Simulation summary

wurtzite gallium nitride, defect pair of O on the N site and Li on the Ga site, charge +1, spin 1, about C1 symmetry, nucleus: Ga with 4 N at 1.93 to 1.95 Å, 1.95 Å from the atom with the most spin, the 3rd highest in isotropic coupling's size of 3 such / r2SCAN on HSE06 geometries / ⁶⁹Ga quadrupolar coupling constant C$_{Q}$: 11.3 MHz / net unpaired spin inside the atomic Voronoi polyhedron: -0.004 electrons